r2SCAN+rVV10 run on RuN3Cl2 (space group P-1) (remark: with a line 80% as strong at 127 cm⁻¹) finished: dominant Raman peak position (120–400 cm⁻¹ window) = 122 1/cm
r²SCAN run on D022 NbGa3, spin-orbit: if heavy finished: ρ(300 K) for 8 nm × 8 nm wire (r2SCAN, SOC-corrected where applicable) = 65.0 uOhm cm
HSE06 run on InTa(CN2)F4 (space group I-4m2) finished: volume = 24.0 Å^3/atom
r²SCAN run on Ge4Si5O18 (space group C2) finished: volume = 13.0 Å^3/atom